Simulation summary

At the DFT (PBEsol) level, the V_K^× defect (next to 8 K) in cubic potassium antimonide (32-atom cell) shows a mean outward shift of the defect site's first shell of neighbours of -0.268 Å and a largest shift of a host atom of 0.268 Å.

At the DFT (PBEsol) level, the Al_P^× defect in AlGaNP in R3m (28-atom cell) shows a mean outward shift of the defect site's first shell of neighbours of -0.227 Å and a largest shift of a host atom of 0.588 Å.